[rMS-RPBEl] Ag2Ru5 (I4/mmm) (remark: doubtful: it includes the strain energy of another functional's geometry): formation energy = 0.3 eV/atom
[PET-OMat-S (machine-learned potential)] Zr2Ni2Si (Immm): formation energy = -0.7 eV/atom
[GGA-PBEsol] In5Ge (Cmmm): formation energy = 0.1 eV/atom
[r²SCAN] Rb2Te5 (C2/m): formation energy = -0.7 eV/atom